Computed values

Ca on Ga's site with added H near the interface of Al2O3 on GaN(0001), 3.3 Å into the GaN from interface 1, the Ga face, (0001), of GaN against Al2O3 by HSE06 (remark: one site in one model; its depth differs with its charge; not checked against measurements) → binding energy (positive if bound) relative to interstitial H 5.1 Å into the GaN (Fermi level at mid-gap of GaN) 1.67 eV, binding energy (positive if bound) relative to interstitial H 5.1 Å into the GaN (Fermi level at the CBM of GaN) 0.98 eV
an N vacancy with added H near the interface of Al2SiO5 on GaN(0001), 1.5 Å into the GaN from interface 1, the Ga face, (0001), of GaN against Al2SiO5 by HSE06 (remark: one site in one model; the passivant doesn't stay bonded at the defect; not checked against measurements) → binding energy (positive if bound) relative to interstitial H 5.1 Å into the GaN (Fermi level at the CBM of GaN) 1.74 eV